DFT results

- Ta₅NbTe₆ (space group P-62m): MACE-MPA-0 (machine-learned potential) (remark: doubtful: it relaxed to a cell whose proportions differ from the given one's by over 8%) formation energy 0.08 eV atom⁻¹
- WNi₂ (space group Cmcm): RPA@r²SCAN formation energy -0.02 eV atom⁻¹
- Sr₄SnAs (space group Cmcm): PET-OMAD-S (machine-learned potential) formation energy -0.70 eV atom⁻¹
- Ba₂P (space group I4/mmm): r²SCAN formation energy -0.95 eV atom⁻¹
- LiYPtPb (space group F-43m): MS2 formation energy -0.79 eV atom⁻¹
- TaSi2C3 (space group P63mc): r²SCAN formation energy -0.10 eV atom⁻¹
- Y₂Sc₂InN₅ (space group R3m): r²SCAN+D3(BJ) formation energy -1.68 eV atom⁻¹
- TiNbCr₄ (space group F-43m): MS-B86bl formation energy 0.01 eV atom⁻¹
- NbTa2 (space group Fd-3m): r²SCAN formation energy 0.15 eV atom⁻¹
- Co₂SnGe₂ (space group P-3m1): HSE formation energy 0.20 eV atom⁻¹
- AgHBrI (space group Pm): SCAN (remark: doubtful: it includes the strain energy of another functional's geometry) formation energy -0.27 eV atom⁻¹
- Mg₂Zn₃STe₄ (space group R3m): vdW-DF-cx formation energy -0.55 eV atom⁻¹
- Cd6S5Se (space group C2/m): PET-MAD-S 1.6 (machine-learned potential) formation energy -0.73 eV atom⁻¹
- Nb3W3AlSn (space group R3): PET-OMAD-S (machine-learned potential) formation energy -0.03 eV atom⁻¹
- Sc₂AlN₃ (space group P-3m1): PET-OMAD-S (machine-learned potential) formation energy -1.80 eV atom⁻¹
- BaGa₂Se₄ (space group Cccm): r²SCAN+D4 (remark: doubtful: it includes the strain energy of another functional's geometry) formation energy -1.27 eV atom⁻¹